AlCrSbO6 (P-421m) was studied in r2SCAN (remark: the magnetic order is undecided), where its maximum on-site magnetic moment equals 1.81 μ_B, its net magnetization equals 0.26 T and its FM stabilisation energy against the most favourable competing order equals 0.0 meV per magnetic atom.

Within r2SCAN, CrIr3 (Pm-3m) is found to have an E_form of -0.25 eV/atom.